First-principles data

* CsBeScTe₃ (No. 63): r2SCAN+rVV10 cesium 5p occupation number per atom 6.0, normalized first moment of the occupied Cs 5p projected density of states about the VBM -8.94 eV, scandium 3d occupation number per atom 1.7, normalized first moment of the occupied Sc 3d projected density of states about the VBM -2.38 eV, tellurium 5s occupation number per atom 1.7, normalized first moment of the occupied Te 5s projected density of states about the VBM -10.88 eV
* Li3Ta7O19 (P63/m): r²SCAN tantalum 5d occupation number per atom 2.3, normalized first moment of the occupied Ta 5d projected density of states about the VBM -3.85 eV, oxygen 2p occupation number per atom 4.9, normalized first moment of the occupied O 2p projected density of states about the VBM -2.45 eV
* NaCrW2O8 (P2/c): r2SCAN+U chromium 3d occupation number per atom 4.0, normalized first moment of the occupied Cr 3d projected density of states about the VBM -2.11 eV, tungsten 5d occupation number per atom 3.0, normalized first moment of the occupied W 5d projected density of states about the VBM -4.73 eV, oxygen 2p occupation number per atom 4.9, normalized first moment of the occupied O 2p projected density of states about the VBM -3.18 eV
* Ni₂PdPt (No. 65): r²SCAN nickel 3d occupation number per atom 8.7, normalized first moment of the occupied Ni 3d projected density of states about E_F -2.03 eV, palladium 4d occupation number per atom 9.3, normalized first moment of the occupied Pd 4d projected density of states about E_F -3.23 eV, platinum 5d occupation number per atom 9.0, normalized first moment of the occupied Pt 5d projected density of states about E_F -3.66 eV
* RbKSc₂Br₈ (No. 148): r2SCAN+rVV10 rubidium 4p occupation number per atom 6.0, normalized first moment of the occupied Rb 4p projected density of states about the VBM -9.21 eV, potassium 3p occupation number per atom 6.0, normalized first moment of the occupied K 3p projected density of states about the VBM -11.66 eV, scandium 3d occupation number per atom 1.6, bromine 4p occupation number per atom 5.5
* Na₂PdTeO₆ (No. 163): r²SCAN palladium 4d occupation number per atom 7.9, normalized first moment of the occupied Pd 4d projected density of states about the VBM -3.52 eV, tellurium 5s occupation number per atom 0.8, normalized first moment of the occupied Te 5s projected density of states about the VBM -9.51 eV, tellurium 5p occupation number per atom 1.3, normalized first moment of the occupied Te 5p projected density of states about the VBM -5.40 eV
* C₅H₅N₅O₅ (No. 15): r2SCAN+rVV10 carbon 2p occupation number per atom 2.4, normalized first moment of the occupied C 2p projected density of states about the VBM -6.34 eV, hydrogen 1s occupation number per atom 0.5, normalized first moment of the occupied H 1s projected density of states about the VBM -8.01 eV, oxygen 2p occupation number per atom 4.4, normalized first moment of the occupied O 2p projected density of states about the VBM -3.82 eV
* La₂Rh₃Bi₅ (No. 36): r2SCAN+rVV10 bismuth 6s occupation number per atom 1.7, normalized first moment of the occupied Bi 6s projected density of states about E_F -11.40 eV, bismuth 6p occupation number per atom 3.1, normalized first moment of the occupied Bi 6p projected density of states about E_F -3.49 eV
* cerium gallate (No. 62): r2SCAN+U cerium 5d occupation number per atom 1.1, normalized first moment of the occupied Ce 5d projected density of states about the VBM -4.87 eV, cerium 4f occupation number per atom 1.2, normalized first moment of the occupied Ce 4f projected density of states about the VBM -0.44 eV, gallium 4s occupation number per atom 0.5, normalized first moment of the occupied Ga 4s projected density of states about the VBM -8.35 eV
* Cr₄ZnC₂P (No. 187): r²SCAN chromium 3d occupation number per atom 5.1, normalized first moment of the occupied Cr 3d projected density of states about E_F -2.59 eV, zinc 3d occupation number per atom 10, normalized first moment of the occupied Zn 3d projected density of states about E_F -7.21 eV, carbon 2p occupation number per atom 3.3, normalized first moment of the occupied C 2p projected density of states about E_F -4.44 eV
* Q-phase sodium niobium oxide: r²SCAN niobium 4d occupation number per atom 2.5, normalized first moment of the occupied Nb 4d projected density of states about the VBM -3.50 eV, oxygen 2p occupation number per atom 4.9, normalized first moment of the occupied O 2p projected density of states about the VBM -2.06 eV
* CaPt₂InSn (No. 11): r²SCAN platinum 5d occupation number per atom 9.2, normalized first moment of the occupied Pt 5d projected density of states about E_F -3.40 eV, indium 5s occupation number per atom 1.3, normalized first moment of the occupied In 5s projected density of states about E_F -5.83 eV, indium 5p occupation number per atom 2.2, normalized first moment of the occupied In 5p projected density of states about E_F -3.19 eV
* SnP₂Se₆ (No. 146): r2SCAN+rVV10 tin 5s occupation number per atom 1.3, normalized first moment of the occupied Sn 5s projected density of states about the VBM -7.67 eV, tin 5p occupation number per atom 2.1, phosphorus 3p occupation number per atom 3.0, selenium 4p occupation number per atom 4.3, normalized first moment of the occupied Se 4p projected density of states about the VBM -2.34 eV
* RbNbO(AsO₄)Cl (No. 129): r²SCAN rubidium 4p occupation number per atom 6.0, normalized first moment of the occupied Rb 4p projected density of states about the VBM -8.11 eV, niobium 4d occupation number per atom 2.6, normalized first moment of the occupied Nb 4d projected density of states about the VBM -3.30 eV, arsenic 4s occupation number per atom 0.5, normalized first moment of the occupied As 4s projected density of states about the VBM -8.88 eV
* Ba2CrSe4 (Pnma): r2SCAN+rVV10 barium 5p occupation number per atom 6.0, normalized first moment of the occupied Ba 5p projected density of states about the VBM -13.24 eV, chromium 3d occupation number per atom 4.9, normalized first moment of the occupied Cr 3d projected density of states about the VBM -2.65 eV, selenium 4p occupation number per atom 4.9, normalized first moment of the occupied Se 4p projected density of states about the VBM -2.55 eV
* Sc₄PtGaO (No. 63): r²SCAN gallium 4p occupation number per atom 3.0, normalized first moment of the occupied Ga 4p projected density of states about E_F -1.46 eV, oxygen 2p occupation number per atom 4.9, normalized first moment of the occupied O 2p projected density of states about E_F -6.38 eV
* BaCaCo2F8 (P-1): r2SCAN+U barium 5p occupation number per atom 5.9, normalized first moment of the occupied Ba 5p projected density of states about the VBM -10.01 eV, cobalt 3d occupation number per atom 7.1, normalized first moment of the occupied Co 3d projected density of states about the VBM -2.09 eV, fluorine 2p occupation number per atom 5.8, normalized first moment of the occupied F 2p projected density of states about the VBM -3.27 eV
* ZrCu₃Ga (No. 11): r²SCAN zirconium 4d occupation number per atom 3.2, normalized first moment of the occupied Zr 4d projected density of states about E_F -2.29 eV, copper 3d occupation number per atom 9.7, normalized first moment of the occupied Cu 3d projected density of states about E_F -3.51 eV, gallium 4s occupation number per atom 1.2, normalized first moment of the occupied Ga 4s projected density of states about E_F -7.12 eV
* Ta₂NbGe (No. 63): r²SCAN tantalum 5d occupation number per atom 4.0, normalized first moment of the occupied Ta 5d projected density of states about E_F -2.09 eV, niobium 4d occupation number per atom 4.3, normalized first moment of the occupied Nb 4d projected density of states about E_F -2.00 eV, germanium 4s occupation number per atom 1.2, normalized first moment of the occupied Ge 4s projected density of states about E_F -9.77 eV
* Y₂RhAs₂ (No. 194): r²SCAN yttrium 4d occupation number per atom 1.9, rhodium 4d occupation number per atom 8.5, normalized first moment of the occupied Rh 4d projected density of states about E_F -2.20 eV, arsenic 4s occupation number per atom 1.5, normalized first moment of the occupied As 4s projected density of states about E_F -10.88 eV, arsenic 4p occupation number per atom 3.9
* Sr2CdZn4Sn3 (P-4m2): r²SCAN cadmium 4d occupation number per atom 10, normalized first moment of the occupied Cd 4d projected density of states about E_F -9.30 eV, zinc 3d occupation number per atom 10, normalized first moment of the occupied Zn 3d projected density of states about E_F -7.67 eV, tin 5s occupation number per atom 1.7, normalized first moment of the occupied Sn 5s projected density of states about E_F -7.69 eV
* Mg₂Hg (No. 62): r²SCAN mercury 5d occupation number per atom 9.9, normalized first moment of the occupied Hg 5d projected density of states about E_F -8.14 eV
* La3RhIrPdSn3 (P-6): r²SCAN lanthanum 5d occupation number per atom 2.2, normalized first moment of the occupied La 5d projected density of states about E_F -2.39 eV, lanthanum 4f occupation number per atom 0.2, normalized first moment of the occupied La 4f projected density of states about E_F -1.68 eV, rhodium 4d occupation number per atom 8.4, normalized first moment of the occupied Rh 4d projected density of states about E_F -2.28 eV
* CsK₂Ga₉ (No. 119): r²SCAN cesium 5p occupation number per atom 5.9, normalized first moment of the occupied Cs 5p projected density of states about the VBM -10.04 eV, potassium 3p occupation number per atom 6.0, normalized first moment of the occupied K 3p projected density of states about the VBM -15.71 eV, gallium 4s occupation number per atom 1.1, normalized first moment of the occupied Ga 4s projected density of states about the VBM -6.32 eV